Simulation summary

DFT (r2SCAN) run on Mn2FeH2 in #139 finished: charge-current spin polarization P_j (majority spin positive) = 0.0 %, lowest intraband plasma frequency over all polarization directions = 1.45 eV, ħω_p (largest principal component) = 2.98 eV, ρλ figure of merit = 17.1 10⁻¹⁶ Ω m², ρλ along the best axis = 13.1 10⁻¹⁶ Ω m², resistivity scaling figure of merit ρ_0 × λ (worst axis) = 44.9 10⁻¹⁶ Ω m²
DFT (r2SCAN) run on Bi2MgTe4 in #166 finished: crystal density = 6.70 g/cm^3, energy relative to competing phases = 21 meV per atom, cohesive energy of the solid = 2.67 eV atom⁻¹
r²SCAN, averaged at 300 K run on TlSbS2 (thallium antimony disulfide) in #166 finished: average effective mass of holes = 0.313 m₀
DFT-PBE run on K4Cl in #164 finished: cell volume per atom = 57 Å³ per atom
r²SCAN+rVV10 run on CsNaSe in #129 finished: net magnetic moment μ = 0.0 μB/atom
r²SCAN with spin-orbit coupling run on TlAsS2 in Cc finished: spin splitting at the top of the valence band with the r2SCAN meta-GGA = 3 meV, r2SCAN-calculated Rashba SOC parameter α of the VB edge = 0.18 eV Å, single-axis spin fraction at the valence band edge in r²SCAN = 59 %, overall weight of one spin axis in the VB-edge spin texture with the r2SCAN meta-GGA = 52 %, spin splitting at the bottom of the conduction band with the r2SCAN meta-GGA = 23 meV
DFT-PBE run on Ag3TeI in #25 finished: cell volume per atom = 31 Å³ per atom
DFT (r2SCAN) run on KAcO2 in R-3m finished: crystal density = 6.14 g/cm^3, energy relative to competing phases = -88 meV per atom, cohesive energy of the solid = 5.29 eV atom⁻¹
PBE, from the Fermi surface run on Fe3Pd in Fm-3m finished: average unscreened plasma frequency = 5.31 eV
r²SCAN+rVV10 run on Rb2TeSe2 in #36 finished: crystal density = 4.40 g/cm^3, energy relative to competing phases = -57 meV per atom, cohesive energy of the solid = 2.91 eV atom⁻¹
r²SCAN+rVV10 run on CaAl2As2 in P63/mmc finished: crystal density = 3.52 g/cm^3, energy relative to competing phases = 32 meV per atom, cohesive energy of the solid = 3.99 eV atom⁻¹
evGW0 run on cubic K2Sn2O3 finished: calculated band gap E_g = 2.4 eV